DFT results

Tetraisopropoxohafnium adsorbed on O-terminated TiN(111) with 1 ML O on the sites of the next N layer and H on 1/3 of the O atoms (supercell area 1.62 nm², p_gas = 10 Pa) was studied in transition-state theory on optB88-vdW//r2SCAN+rVV10 (remark: not checked against measurements), where its log10 θ_mol,eq (fractional, non-reactive) at 250 °C equals 0.0.